DFT results

Crystal & Symmetry & Case & Method & Remark & Result \\
\hline
K$_{2}$PdC$_{2}$ & P-3m1, #164 & uniaxial strain ∥ [0001]: -1.2% & PBE & - & energy difference ΔE with respect to the unstrained lattice 3.116 meV atom⁻¹; stress along the uniaxial loading direction (positive for tension) -3.139 GPa \\
W$_{3}$MoO$_{12}$ & Pmm2, #25 & (001)-plane biaxial strain: +1.5% & PBE & - & energy difference ΔE with respect to the unstrained lattice 7.973 meV atom⁻¹; ⟨σ$_{∥}$⟩ (tension positive) 6.186 GPa \\
cuprite dicopper oxide & - & (111)-plane biaxial strain: +2.4% & PBEsol & - & energy difference ΔE with respect to the unstrained lattice 1.148 meV atom⁻¹; ⟨σ$_{∥}$⟩ (tension positive) 0.840 GPa \\
InGa$_{3}$O$_{6}$ & R3, #146 & +3% (0001) biaxial strain, out-of-plane dimension fixed & GFN1-xTB (tight binding) & - & energy difference ΔE with respect to the unstrained lattice 18.25 meV atom⁻¹; ⟨σ$_{∥}$⟩ (tension positive) 8.097 GPa \\
GeBiSbTe4 & C2/m & -1% biaxial strain in the (001) plane & PBE & - & energy difference ΔE with respect to the unstrained lattice 1.611 meV atom⁻¹; ⟨σ$_{∥}$⟩ (tension positive) -0.732 GPa \\
HfMoSi & Pnma, #62 & (001)-plane biaxial strain: +3% & PBEsol & doubtful & energy difference ΔE with respect to the unstrained lattice 32.45 meV atom⁻¹ \\
GeBi4Te7 & P-3m1 & -3% biaxial strain in the (0001) plane & GFN1-xTB (tight binding) & - & energy difference ΔE with respect to the unstrained lattice 8.678 meV atom⁻¹; ⟨σ$_{∥}$⟩ (tension positive) -1.656 GPa \\
SnGe3 & P63mc & +1.5% uniaxial strain along [0001] & PET-OMat-S (machine-learned potential) & - & energy difference ΔE with respect to the unstrained lattice 1.694 meV atom⁻¹; stress along the uniaxial loading direction (positive for tension) 1.352 GPa \\
Nb$_{2}$Cr$_{2}$CN & P4mm, #99 & uniaxial strain ∥ [100]: -1.5% & PET-OMAD-S (machine-learned potential) & - & energy difference ΔE with respect to the unstrained lattice 2.406 meV atom⁻¹; stress along the uniaxial loading direction (positive for tension) -4.583 GPa \\
LaMn2Si2 & I4/mmm & -1.5% biaxial strain in the (001) plane & PET-OMat-S (machine-learned potential) & - & energy difference ΔE with respect to the unstrained lattice 3.979 meV atom⁻¹; ⟨σ$_{∥}$⟩ (tension positive) -2.499 GPa \\
silicon dioxide & Pna2$_{1}$, #33 & uniaxial strain ∥ [010]: +3.6% & Vashishta (force field) & - & energy difference ΔE with respect to the unstrained lattice 2.010 meV atom⁻¹; stress along the uniaxial loading direction (positive for tension) 1.290 GPa \\
Na$_{2}$FBr & Pmmn, #59 & -2.4% (100) biaxial strain, out-of-plane dimension fixed & PBE & - & energy difference ΔE with respect to the unstrained lattice 5.241 meV atom⁻¹; ⟨σ$_{∥}$⟩ (tension positive) -1.657 GPa \\